Within HSE06 hybrid DFT, Mn$_{\mathrm{Mo}}$ (site 2 of 2) in Co$_3$Mo$_2$Ru$_3$ (P$\bar{6}$m2) (1 in 6) is found to have a substitution energy E$_{sub}$ of 2.9 eV. Nb$_{\mathrm{Zr}}$ in Sc$_3$Sn$_2$Zr (P$\bar{4}$m2) (1 in 4) was studied in PET-OMat-S (machine-learned potential), where its substitution energy E$_{sub}$ equals 0.4 eV. Within PET-OMat-S (machine-learned potential), As$_{\mathrm{Te}}$ (site 6 of 6) in Cd$_2$Te$_3$Zn (P1) (1 in 12) is found to have a substitution energy E$_{sub}$ of 1.1 eV. Within DFT (PBEsol), Ra$_{\mathrm{Cs}}$ in caesium nitrite (P3$_1$21) (1 in 9) is found to have a substitution energy E$_{sub}$ of -0.7 eV. Sn$_{\mathrm{Sb}}$ in Bi$_2$SSb$_2$Te$_5$ (P$\bar{1}$) (1 in 6) was studied in HSE06+D3(BJ), where its substitution energy E$_{sub}$ equals -0.2 eV. Within HSE06 hybrid DFT, Ni substituting for Pt in PtZn7 (Fm-3m) (1 in 4) is found to have a substitution energy E$_{sub}$ of 1.1 eV. Sc$_{\mathrm{Nb}}$ (6-fold site) in B$_2$Nb$_3$ (P4/mbm) (1 in 18) was studied in HSE06 hybrid DFT, where its substitution energy E$_{sub}$ equals 1.4 eV. Within DFT (PBEsol), Mn$_{\mathrm{Cu}}$ (site 4 of 5) in Cu$_5$Pt$_6$ (P1) (1 in 15) is found to have a substitution energy E$_{sub}$ of -0.4 eV. Pb$_{\mathrm{Sn}}$ in BaIn$_2$Ir$_4$Sn$_4$ (I$\bar{4}$2m) (1 in 12) was studied in r²SCAN+rVV10+SOC (remark: doubtful: it includes the strain energy of another functional's geometry), where its substitution energy E$_{sub}$ equals 0.8 eV. Within PET-OMAD-S (machine-learned potential), Au$_{\mathrm{Rh}}$ in GaRh$_2$V (P4/mmm) (1 in 16) is found to have a substitution energy E$_{sub}$ of 1.1 eV. Within optB88-vdW, Ta substituting for Sc in ScPt2Si2 (P4/nmm) (1 in 8) (remark: doubtful: it includes the strain energy of another functional's geometry) is found to have a substitution energy E$_{sub}$ of 2.4 eV. Ga$_{\mathrm{Al}}$ in Al$_2$Au$_8$Mg (P$\bar{1}$) (1 in 6) was studied in r2SCAN meta-GGA, where its substitution energy E$_{sub}$ equals 0.7 eV.